Calculated properties

* CsCl-type FeAl, gallium on the aluminum site, 1 in 16: r2SCAN+rVV10 (remark: doubtful: the cells may be in different spin or electronic states, so their differences needn't come from the stated change) density of electronic states g(E) within roughly 0.4 eV on either side of the Fermi level 0.624 states/eV per atom, spin polarisation near the Fermi level -36.53 %, net spin magnetisation per cell 10.9 Bohr magnetons, maximum local spin moment 2.004 Bohr magnetons
* Li4Sr3Si2N6 [C2/m]: hybrid DFT (HSE06) calculated largest energy gap near the Fermi level 3.214 eV, calculated HOMO-LUMO gap 3.214 eV